Calculated properties

r2SCAN+rVV10 run on hydroxylated (101) face of α-cristobalite SiO2 with 4.9 OH nm⁻² present as single silanols, band of the bend of OH bonded to Si (mixed with the Si-O stretch of OH bonded to Si; motion of the slab's own bonds; one mode per cell) at the reacting site before the step O-H* + Hf(NEtMe)4 → O-Hf(NEtMe)3* + HNEtMe, 1.6 nm² cell finished: share of the named motion in the band = 61 %